[r2SCAN+rVV10] Pt atom adsorbed on free-standing defective graphene with a tetravacancy, one C and its first-neighbour shell being absent, at its final position after adsorption: atoms-in-molecules (AIM) charge on Pt = 0.44 e, Hirshfeld atomic spin moment, Pt = 0.00 μ_B, net spin moment = 0 μ_B, shortest Pt–C interatomic distance = 2.06 Å